Computed values

Q: What does PBEsol+DMFT give for the (110) surface of CoAg3Zn4 [P4/mmm] (6.0 Å film)?
A: The largest local d moment surviving at long times in the paramagnet is 0.713 μB, the maximum instantaneous local moment of a d shell is 1.430 μB and the mass enhancement factor is 1.829.

Q: What does PBEsol+DMFT give for NbF4 [I4/mmm]?
A: The largest local d moment surviving at long times in the paramagnet is 0.944 μB and the maximum instantaneous local moment of a d shell is 1.354 μB.

Q: What does PBEsol+DMFT give for a silver-for-iridium substitution in MnIrCoGe [#216] (1/8 substitution)?
A: The largest local d moment surviving at long times in the paramagnet is 3.645 μB and the maximum instantaneous local moment of a d shell is 3.784 μB.

Task: estimate the PBEsol+DMFT result for the ZrVSb(1 0 0) surface [#139] (8.0 Å thick film).
Answer: largest local d moment surviving at long times in the paramagnet 1.029 μB, maximum instantaneous local moment of a d shell 2.256 μB and mass enhancement factor 1.553

Q: What does PBEsol+DMFT give for a neutral S-on-Au antisite in AuCu2AlS4 [I-42m] (32-atom cell)?
A: The largest local d moment surviving at long times in the paramagnet is 0.019 μB and the maximum instantaneous local moment of a d shell is 0.380 μB.

Q: What does PBEsol+DMFT give for the ZrIrNiAl(1 1 0) surface [#216] (4.4 Å thick film)?
A: The largest local d moment surviving at long times in the paramagnet is 0.054 μB, the maximum instantaneous local moment of a d shell is 1.012 μB and the mass enhancement factor is 1.087.

Q: What does PBEsol+DMFT give for a magnesium-for-indium substitution (12-fold site) in LaFeIn₅ [#123] (1/20 substitution) (remark: not the ground state)?
A: The largest local d moment surviving at long times in the paramagnet is 1.653 μB and the maximum instantaneous local moment of a d shell is 2.237 μB.

Task: estimate the PBEsol+DMFT result for the Ti₂InGa(1 1 0) surface [#123] (4.1 Å thick film).
Answer: largest local d moment surviving at long times in the paramagnet 0.784 μB, maximum instantaneous local moment of a d shell 1.779 μB and mass enhancement factor 2.080

Task: estimate the PBEsol+DMFT result for Ba2Cu3O5 [Cmmm].
Answer: largest local d moment surviving at long times in the paramagnet 0.363 μB, maximum instantaneous local moment of a d shell 0.909 μB and mass enhancement factor 3.220

Task: estimate the PBEsol+DMFT result for LaCoGe3 [I4mm].
Answer: largest local d moment surviving at long times in the paramagnet 0.082 μB, maximum instantaneous local moment of a d shell 1.369 μB and mass enhancement factor 1.135

Q: What does PBEsol+DMFT give for a lanthanum-for-barium substitution in BaCrS₂ [#129] (1/8 substitution)?
A: The largest local d moment surviving at long times in the paramagnet is 4.408 μB and the maximum instantaneous local moment of a d shell is 4.479 μB.

Task: estimate the PBEsol+DMFT result for CrGaS₃ [#36].
Answer: largest local d moment surviving at long times in the paramagnet 3.120 μB and maximum instantaneous local moment of a d shell 3.326 μB

Q: What does PBEsol+DMFT give for cubic titanium trialuminide?
A: The largest local d moment surviving at long times in the paramagnet is 0.160 μB and the maximum instantaneous local moment of a d shell is 1.655 μB.

Task: estimate the PBEsol+DMFT result for a neutral chromium-site vacancy (site 3 of 3) in pseudo-hollandite TlCr₅S₈ (simulation box of 28 atoms) (remark: not the ground state).
Answer: largest local d moment surviving at long times in the paramagnet 3.005 μB and maximum instantaneous local moment of a d shell 3.251 μB

Q: What does PBEsol+DMFT give for FeRhSe₂ [#115]?
A: The largest local d moment surviving at long times in the paramagnet is 0.758 μB and the maximum instantaneous local moment of a d shell is 2.101 μB.

Task: estimate the PBEsol+DMFT result for a cadmium-for-platinum substitution in L10 NiPt (x_Cd = 25%).
Answer: largest local d moment surviving at long times in the paramagnet 0.298 μB and maximum instantaneous local moment of a d shell 1.033 μB

Q: What does PBEsol+DMFT give for a neutral H interstitial in ScCoZn [P31m] (27-atom cell)?
A: The largest local d moment surviving at long times in the paramagnet is 0.219 μB and the maximum instantaneous local moment of a d shell is 1.380 μB.

Task: estimate the PBEsol+DMFT result for an arsenic-for-gold substitution in CrMn₂AuN [#3] (1/6 substitution).
Answer: largest local d moment surviving at long times in the paramagnet 3.168 μB and maximum instantaneous local moment of a d shell 3.424 μB

Task: estimate the PBEsol+DMFT result for Hf₃Pd₂Al₃ [#189].
Answer: largest local d moment surviving at long times in the paramagnet 0.022 μB, maximum instantaneous local moment of a d shell 0.846 μB and mass enhancement factor 1.006

Q: What does PBEsol+DMFT give for Ti₂NbCo₂Al₃ [#25]?
A: The largest local d moment surviving at long times in the paramagnet is 0.454 μB and the maximum instantaneous local moment of a d shell is 1.745 μB.

Task: estimate the PBEsol+DMFT result for Fe substituting for Co (site 6 of 6) in Co3Pd2 [P3m1] (16.7% Fe).
Answer: largest local d moment surviving at long times in the paramagnet 2.619 μB and maximum instantaneous local moment of a d shell 2.810 μB

Q: What does PBEsol+DMFT give for the (110) surface of IrCoPtAl [P4mm] (5.9 Å film)?
A: The largest local d moment surviving at long times in the paramagnet is 1.774 μB and the maximum instantaneous local moment of a d shell is 1.961 μB.

Task: estimate the PBEsol+DMFT result for Co3Al3Si [R-3m].
Answer: largest local d moment surviving at long times in the paramagnet 0.235 μB and maximum instantaneous local moment of a d shell 1.310 μB

Q: What does PBEsol+DMFT give for a neutral nickel-site vacancy (site 1 of 4) in Fe₂RhNi₉ [#123] (simulation box of 48 atoms)?
A: The largest local d moment surviving at long times in the paramagnet is 2.540 μB and the maximum instantaneous local moment of a d shell is 2.756 μB.

Q: What does PBEsol+DMFT give for a hafnium-for-titanium substitution in TiNi₄Cu [#216] (1/4 substitution)?
A: The largest local d moment surviving at long times in the paramagnet is 0.097 μB and the maximum instantaneous local moment of a d shell is 1.628 μB.

Task: estimate the PBEsol+DMFT result for Mg₂NiO₄ [#65].
Answer: largest local d moment surviving at long times in the paramagnet 0.026 μB and maximum instantaneous local moment of a d shell 1.179 μB

Q: What does PBEsol+DMFT give for Nb₄Co₃ [#191]?
A: The largest local d moment surviving at long times in the paramagnet is 0.190 μB, the maximum instantaneous local moment of a d shell is 1.755 μB and the mass enhancement factor is 1.275.

Q: What does PBEsol+DMFT give for Ni₂SeS₃ [#164]?
A: The largest local d moment surviving at long times in the paramagnet is 0.107 μB, the maximum instantaneous local moment of a d shell is 1.111 μB and the mass enhancement factor is 1.150.

Task: estimate the PBEsol+DMFT result for the Y₂CoAl(1 1 0) surface [#123] (4.8 Å thick film).
Answer: largest local d moment surviving at long times in the paramagnet 0.458 μB, maximum instantaneous local moment of a d shell 1.502 μB and mass enhancement factor 1.293

Q: What does PBEsol+DMFT give for molybdenum oxytrichloride [#5]?
A: The largest local d moment surviving at long times in the paramagnet is 0.867 μB and the maximum instantaneous local moment of a d shell is 1.713 μB.

Task: estimate the PBEsol+DMFT result for Ni5Ag3 [Cmmm].
Answer: largest local d moment surviving at long times in the paramagnet 0.426 μB, maximum instantaneous local moment of a d shell 1.020 μB and mass enhancement factor 2.895

Q: What does PBEsol+DMFT give for a lanthanum-for-barium substitution (8-fold site) in Ba₃Mn₂S₆ [#69] (1/9 substitution)?
A: The largest local d moment surviving at long times in the paramagnet is 3.790 μB and the maximum instantaneous local moment of a d shell is 3.931 μB.